Task: estimate the PET-OMat-S (machine-learned potential) result for GaAl4AsSb4 (R3m, No. 160).
Answer: Voigt–Reuss–Hill shear modulus 28.37 GPa, polycrystalline Young's modulus (Hill) 71.44 GPa, c11 91.40 GPa, c12 30.85 GPa, c13 24.90 GPa and c33 101.0 GPa

Q: What does DFT (r2SCAN) give for Ca2Pt3PdAl4 (P-4m2)?
A: The DOS within ~0.4 eV of E_F is 0.456 states/eV per atom.

Task: estimate the PET-MAD-S 1.6 (machine-learned potential) result for the (010) surface of Ca2N2S (C2/c) (3.9 Å film).
Answer: surface energy σ 0.84 J/m^2

Task: estimate the MACE-MPA-0 (machine-learned potential) result for Co4Sb4Te3S (P1, No. 1).
Answer: aggregate shear-wave velocity V_S 2.711 km s⁻¹ and Debye temperature Θ_D from the average sound velocity 329.7 K

Q: What does TM give for MgGa5AlN2P5 (P1) (close pair) (remark: doubtful: it includes the strain energy of another functional's geometry)?
A: The pair interaction energy (negative = attractive) is 0.064 eV.

Task: estimate the PET-OMat-S (machine-learned potential) result for Sr3V2AsO7 (Cm) (middle pair).
Answer: pair interaction energy (negative = attractive) -1.104 eV

Task: estimate the PBEsol+DMFT result for the (1 1 0) surface of RhPt (P4/nmm, No. 129) (7.7 Å thick film).
Answer: maximum dynamically screened moment of a d shell in the paramagnetic state 0.281 μ_B, maximum instantaneous local moment of a d shell 1.341 μ_B and quasi-particle mass in units of the bare band mass 1.218

Q: What does DFT (r2SCAN) give for the (1 1 0) surface of Y4ZnAl (P4/mmm, No. 123) (9.9 Å thick film)?
A: The surface energy σ is 1.05 J/m^2.

Q: What does DFT (r2SCAN) give for Nb6WPd (I4/mmm, No. 139)?
A: The DOS within ~0.2 eV of E_F is 0.723 states/eV per atom.

Q: What does DFT (r2SCAN) give for a neutral Sb vacancy in Y5Sb3 (P63/mcm) (32-atom cell)?
A: The mean outward NN displacement Δr around the defect is -0.004 angstrom and the maximum host-atom displacement Δr_max is 0.106 angstrom.

Task: estimate the DFT (PBEsol) result for a (110)-cut slab of ScRu2Bi (thickness of about 9 Å, with substitution of the outermost Ru by Fe).
Answer: net magnetization 0.73 μ_B/atom

Task: estimate the HSE12+SOC result for the (1 1 0) surface of Ti2NbCN2 (I4mm, No. 107) (10.7 Å thick film).
Answer: calculated electronic band gap 0.00 eV

Q: What does hybrid DFT (HSE06) give for a substitutional Mg impurity at the In site (Mg_In) in ZrZnInAl (Pmmm, No. 47) (substitution level 1/8)?
A: The DOS within ~0.4 eV of E_F is 0.230 states/eV per atom.

Q: What does mBEEF give for a neutral vacancy on the S sublattice (V_S) in shandite (Ni3Pb2S2) (supercell size: 28 atoms, reference: pure elements) (remark: doubtful: it includes the strain energy of another functional's geometry)?
A: The energy of formation is 2.58 eV.

Task: estimate the LAK result for a neutral vacancy on the Ba sublattice (V_Ba) in BaCu2O4 (I4_1/a, No. 88) (supercell size: 28 atoms, reference: pure elements) (remark: doubtful: it includes the strain energy of another functional's geometry).
Answer: energy of formation 9.60 eV

Task: estimate the r²SCAN+rVV10 result for a substitutional Sc impurity at the Ti site (Sc_Ti) in TiVMo2O6 (R3, No. 146) (substitution level 1/4) (remark: doubtful: the cells may differ in a second way, such as a distortion that only some of them made, so their differences needn't come from the stated change).
Answer: ΔE_sub -1.53 eV